DFT results

[r2SCAN with HSE06 band edges] Ni2Si/GaSb(110) (remark: this method failed a lab check: a barrier's change between two contacts on one III–V crystal; this method failed a lab check: a barrier's change between two nitrides or other such compounds on Si or Ge): Schottky barrier Φn = 0.287 eV, Schottky barrier Φp = 0.250 eV
[r2SCAN+rVV10 with HSE06 band edges] 1L-arsenene contacted by TiS2 (remark: this method failed a lab check: a barrier's change between two contacts, against spectra): Schottky barrier Φn = 1.96 eV, Schottky barrier Φp = 0.141 eV
[r2SCAN+rVV10 with HSE06 band edges] Pm-3m LaPd3(100) on F-43m CdSe(110), fit 2 (remark: this method failed a lab check: a barrier's change between two metals on one substrate): Schottky barrier Φn = -0.00672 eV, Schottky barrier Φp = 1.40 eV
[r2SCAN+rVV10 with HSE06 band edges] PrCd(100) (Pm-3m) contact to KF(100) (Fm-3m) (remark: this method failed a lab check: a barrier's change between two metals on one substrate; 4f levels left out): Schottky barrier Φn = 0.438 eV, Schottky barrier Φp = 7.96 eV
[r2SCAN+rVV10 with HSE06 band edges] HoHg(110) (Pm-3m) contact to CuAlTe2(110) (I-42d) (remark: this method failed a lab check: a barrier's change between two metals on one substrate; 4f levels left out): Schottky barrier Φn = 1.18 eV, Schottky barrier Φp = 0.930 eV
[r2SCAN+rVV10 with HSE06 band edges] Fm-3m Au(110) on Fd-3m Gd2Sn2O7(110) (remark: this method failed a lab check: a barrier's change between two metals on one substrate; 4f levels left out): Schottky barrier Φn = 1.87 eV, Schottky barrier Φp = 2.69 eV
[r2SCAN+rVV10 with HSE06 band edges] Fm-3m Ag(100) on Fm-3m RbCl(100) (remark: this method failed a lab check: a barrier's change between two metals on one substrate): Schottky barrier Φn = 2.43 eV, Schottky barrier Φp = 3.87 eV
[r2SCAN+rVV10 with HSE06 band edges] CoGa(110) (Pm-3m) contact to BaTe(100) (Fm-3m), coincidence cell 2 (remark: this method failed a lab check: a barrier's change between two metals on one substrate): Schottky barrier Φn = 0.496 eV, Schottky barrier Φp = 1.55 eV